{"compound": "TlIn3S4", "space_group": "I-42m", "method": "r²SCAN", "remark": "doubtful: the cell and its end members may not have kept one structure", "mixing enthalpy with respect to I4/mcm TlS and I4/mcm InS [meV/atom]": 118.0}
{"compound": "2H-WTe2", "system": "2D slab, thickness 1 layer", "method": "optB88-vdW", "energy of cleavage [J/m2]": 0.37}
{"compound": "GeBiSbTe4", "space_group": "R3m", "system": "sheet, 1 layer", "method": "SevenNet-0 (machine-learned potential)", "remark": "doubtful: it includes the strain energy of another functional's geometry", "formation energy from the elements [eV per atom]": -0.18}
{"compound": "Al5B2P7", "space_group": "Cm", "system": "neutral P vacancy (next to 2 B), 28-atom cell", "method": "r²SCAN", "calculated largest eigenvalue gap in the neighborhood of the Fermi level [eV]": 0.521, "calculated energy separation between the highest filled and lowest empty states [eV]": 0.000}
{"compound": "GeSi3", "space_group": "P3m1", "method": "LDA", "remark": "doubtful: it includes the strain energy of another functional's geometry", "formation energy from the elements [eV per atom]": 0.02}
{"compound": "ordered W0.5Mo0.5S2", "space_group": "Pmma", "system": "2D slab, 4-layer stack", "method": "PBE0@PBE", "ionization energy [eV]": 5.76}
{"compound": "Sb2S3", "space_group": "Pnma", "system": "2D slab, 2-layer stack", "method": "HSE06@PBE", "calculated direct band gap [eV]": 1.906, "experimental value": "bulk Sb2S3 (Pnma): smallest direct gap = 1.72 eV (single crystal, direct, optical absorption)"}
{"compound": "Co6MgGe6", "space_group": "P6/mmm", "method": "LDA", "remark": "doubtful: it includes the strain energy of another functional's geometry", "formation energy from the elements [eV per atom]": -0.22}